First-principles data

Calculations on amorphous C:H (53 at.% C and 47 at.% H, ρ = 1.715 g/cm³) with r2SCAN+rVV10 (remark: a learned potential made the glass; this method failed its lab check; its conductivities tend to be low) yield a Allen-Feldman thermal conductivity at 300 K of 0.835 W/(m K) and a thermal diffusivity at 300 K of 0.461 mm²/s.